First-principles data

At the r²SCAN level, Zn3TeS2 (33-1) (Cc) (terminated by Zn over Zn2TeS2 and, on the other side, terminated by Zn2TeS2 over Zn) shows a mean specific surface energy of 0.42 J/m^2 and an average isotropic surface stress (positive = tensile) of 0.3 N/m. At the r2SCAN with HSE06 band edges level, Zr on Ho's site in HoCuS2 (Pnma) (remark: further charges may be stable; 4f levels left out) shows a (1+/0) charge transition level above the VBM of 1.79 eV and a (1+/0) charge transition level below the CBM of 0.84 eV.